At the HSE level, Nb<sub>2</sub>FePtSn<sub>2</sub> in #122 ((100) plane strained biaxially by +3%, remaining dimensions unchanged) shows a ⟨d<sub>NN</sub>⟩ of 2.639 Å, a shortest center-to-vertex distance in the Sn coordination polyhedron of 2.644 Å and a longest Sn–X distance (X = first-shell neighbor) of 3.328 Å.

At the r²SCAN level, ZnCd<sub>2</sub> in #225 (in the ZnSn<sub>2</sub> lattice) shows a ⟨d<sub>NN</sub>⟩ of 2.895 Å and a ⟨d⟩ from the Cd site to its 4 NNs of 2.895 Å.

At the GGA-PBEsol level, CaZn<sub>2</sub>As<sub>2</sub> in #164 ((0001) plane strained biaxially by -3%, remaining dimensions unchanged) shows a ⟨d<sub>NN</sub>⟩ of 2.541 Å, a shortest center-to-vertex distance in the Zn coordination polyhedron of 2.449 Å and a longest Zn–X distance (X = first-shell neighbor) of 2.570 Å.

At the r²SCAN level, Hf<sub>2</sub>WNi in #123 (in the Ti<sub>2</sub>WNi lattice) shows a ⟨d<sub>NN</sub>⟩ of 2.658 Å and a ⟨d⟩ from the Hf site to its 14 NNs of 2.850 Å.

At the r²SCAN level, magnesia in #156 (applied [1-100]–[11-20] shear of +1.2%) shows a ⟨d<sub>NN</sub>⟩ of 1.972 Å, a shortest center-to-vertex distance in the O coordination polyhedron of 1.969 Å and a longest O–X distance (X = first-shell neighbor) of 1.995 Å.

According to r²SCAN, FeAuF<sub>6</sub> in #148 (in the RuAuF<sub>6</sub> lattice) has a ⟨d<sub>NN</sub>⟩ of 1.944 Å and a ⟨d⟩ from the Fe site to its 6 NNs of 1.918 Å.

According to r²SCAN, NbB<sub>4</sub> in #71 (in the CrB<sub>4</sub> lattice) has a ⟨d<sub>NN</sub>⟩ of 1.759 Å and a ⟨d⟩ from the Nb site to its 12 NNs of 2.178 Å.

At the r²SCAN level, MgGaAlO<sub>4</sub> in #160 (in the MgInAlO<sub>4</sub> lattice) shows a ⟨d<sub>NN</sub>⟩ of 1.964 Å and a ⟨d⟩ from the Ga site to its 6 NNs of 2.127 Å.

According to r²SCAN, ZnScGaSe3Te in P1 (on the lattice of ZnAlGaSe3Te) has a ⟨d<sub>NN</sub>⟩ of 2.452 Å and a ⟨d⟩ from the Sc site to its 4 NNs of 2.599 Å.

At the HSE level, In<sub>4</sub>AlGaP<sub>2</sub>As<sub>4</sub> in #8 ((001) plane strained biaxially by +1.5%, remaining dimensions unchanged) shows a ⟨d<sub>NN</sub>⟩ of 2.536 Å, a shortest center-to-vertex distance in the As coordination polyhedron of 2.476 Å and a longest As–X distance (X = first-shell neighbor) of 2.682 Å.

At the r²SCAN level, zincblende cadmium sulphide in #216 (applied [001]–[110] shear of +2.25%) shows a ⟨d<sub>NN</sub>⟩ of 2.543 Å, a shortest center-to-vertex distance in the Cd coordination polyhedron of 2.543 Å and a longest Cd–X distance (X = first-shell neighbor) of 2.549 Å.

At the r²SCAN level, In3AsSb2 in P3m1 (on the lattice of In3PSb2) shows a ⟨d<sub>NN</sub>⟩ of 2.714 Å and a ⟨d⟩ from the As site to its 4 NNs of 2.682 Å.

At the r²SCAN level, MgZnIn in #216 (in the MgAuIn lattice) shows a ⟨d<sub>NN</sub>⟩ of 2.794 Å and a ⟨d⟩ from the Zn site to its 8 NNs of 2.794 Å.

According to r²SCAN, In<sub>4</sub>GaAs<sub>5</sub> in #82 (in the In<sub>4</sub>GaP<sub>5</sub> lattice) has a ⟨d<sub>NN</sub>⟩ of 2.464 Å and a ⟨d⟩ from the As site to its 4 NNs of 2.519 Å.

According to r²SCAN, aluminum nitride in #225 (uniaxial ε_[111] = +1.6%, ε<sub>⊥</sub> = 0) has a ⟨d<sub>NN</sub>⟩ of 2.028 Å, a shortest center-to-vertex distance in the Al coordination polyhedron of 2.028 Å and a longest Al–X distance (X = first-shell neighbor) of 2.028 Å.

At the GGA-PBEsol level, NiWF6 in R-3 shows a ⟨d<sub>NN</sub>⟩ of 1.950 Å.